Computed values

[r2SCAN on HSE06 geometries] monoclinic ZrO2, Vac_O–Ga_Zr pair, charge -2, spin 1/2, on the O site with 3 Zr at a mean 2.09 Å, about C1 symmetry, nucleus: Zr with 7 O at 2.05 to 2.28 Å, 3.38 Å from the atom with the most spin: net unpaired spin inside the atomic Voronoi polyhedron = 0.052 electrons
[PBEsol on HSE06 geometries] 3C-SiC (space group F-43m, #216), point defect Cr_Si, 3C polytype, charge +1, spin 1/2, about D2d symmetry, nucleus: Si with 4 C at 1.88 to 1.89 Å, 4.36 Å from the atom with the most spin, mean of 4 alike: net unpaired spin inside the atomic Voronoi polyhedron = 0.000 electrons
[DD-PBE0 on HSE06 geometries] monoclinic HfO2, vanadium incorporated on the hafnium sublattice, charge 0, spin 1/2, about C1 symmetry, nucleus: Hf with 7 O at 2.04 to 2.24 Å, 3.39 Å from the atom with the most spin: net unpaired spin inside the atomic Voronoi polyhedron = 0.003 electrons
[hybrid DFT (HSE06)] rutile (TiO2), point defect Mo_Ti, charge -1, spin 3/2, about D2h symmetry, nucleus: Mo with 6 O at 2.05 to 2.06 Å, part of the defect and with the most spin: net unpaired spin inside the atomic Voronoi polyhedron = 2.177 electrons, l = 0 projected spin population in the atom's PAW sphere = 0.009 electrons, p-orbital spin population in the atom's PAW sphere = -0.003 electrons, atomic d spin population ρd (PAW sphere) = 1.974 electrons, f-electron spin density integrated over the atomic PAW sphere = 0.002 electrons
[PBEsol on HSE06 geometries] zinc-blende Si0.5Ge0.5 (space group F-43m, #216), point defect Pd_Si, an ordered alloy, charge -1, spin 1/2, about C1 symmetry, nucleus: Si with 4 Ge at 2.39 to 2.41 Å, 3.91 Å from the atom with the most spin (remark: not the lowest state that a search found; the ground state is unsure; sensitive to the k-mesh): net unpaired spin inside the atomic Voronoi polyhedron = 0.014 electrons
[PBEsol on HSE06 geometries] diamond cubic Si (space group Fd-3m), Ge on Si's site next to Se on Si's site, charge +1, spin 1/2, about C3v symmetry, nucleus: Si with 4 Si at 2.35 to 2.36 Å, 5.78 Å from the atom with the most spin, mean of 3 alike (remark: probably depends on the cell's size): net unpaired spin inside the atomic Voronoi polyhedron = 0.007 electrons
[PBEsol on HSE06 geometries] diamond-cubic Ge, Vac_Ge–N_Ge pair, at the measured lattice, charge 0, spin 1/2, about Cs symmetry, nucleus: Ge with 3 Ge at 2.47 to 2.55 Å, 3.53 Å from the atom with the most spin, mean of 2 alike (remark: probably depends on the cell's size; sensitive to the k-mesh): net unpaired spin inside the atomic Voronoi polyhedron = 0.041 electrons
[DD-PBE0 on HSE06 geometries] zinc-blende GaAs (space group F-43m, #216), Vac_As–Si_As pair, charge +1, spin 1/2, about Cs symmetry, nucleus: Ga with 4 As at 2.45 to 2.47 Å, 4.02 Å from the atom with the most spin, mean of 2 alike (remark: this charge is never the stable one): net unpaired spin inside the atomic Voronoi polyhedron = 0.015 electrons
[DD-PBE0 on HSE06 geometries] hexagonal La2O3, Vac_La–Ge_La pair, charge -1, spin 1/2, about C1 symmetry, nucleus: La with 7 O at 2.33 to 2.73 Å, 2.59 Å from the atom with the most spin (remark: this charge is never the stable one): net unpaired spin inside the atomic Voronoi polyhedron = 0.011 electrons
[hybrid DFT (HSE06)] corundum (Al2O3), point defect Au_i, charge 0, spin 1/2, about C1 symmetry, nucleus: Au with 3 O at 2.13 to 2.23 Å and 4 Al at 2.28 to 2.41 Å, part of the defect and with the most spin (remark: this charge is never the stable one): net unpaired spin inside the atomic Voronoi polyhedron = 0.239 electrons, l = 0 projected spin population in the atom's PAW sphere = 0.261 electrons, p-orbital spin population in the atom's PAW sphere = -0.007 electrons, atomic d spin population ρd (PAW sphere) = -0.007 electrons
[PBEsol on HSE06 geometries] cassiterite (SnO2), Nb_Sn–In_Sn pair, charge +1, spin 1/2, about Cs symmetry, nucleus: Sn with 6 O at 2.05 to 2.08 Å, 4.77 Å from the atom with the most spin, mean of 2 alike: net unpaired spin inside the atomic Voronoi polyhedron = -0.001 electrons
[hybrid DFT (HSE06)] ordered Hf0.5Zr0.5O2 (space group Pc, #7), Si_Hf–La_Zr pair, polar orthorhombic phase, Hf and Zr in alternate (001) planes, charge 0, spin 1/2, about C1 symmetry, nucleus: Hf with 7 O at 1.99 to 2.25 Å, 1.99 Å from the atom with the most spin (remark: a lower, rearranged state exists): net unpaired spin inside the atomic Voronoi polyhedron = -0.016 electrons, l = 0 projected spin population in the atom's PAW sphere = -0.001 electrons, p-orbital spin population in the atom's PAW sphere = -0.001 electrons, atomic d spin population ρd (PAW sphere) = -0.015 electrons